Computed values

crystal; space group; method; R(450 nm) [%]; R(550 nm) [%]; R(633 nm) [%]; R(650 nm) [%]
Cu2RuZr3; P4/mmm, tetragonal; r2SCAN meta-GGA; 44; 50; 56; 56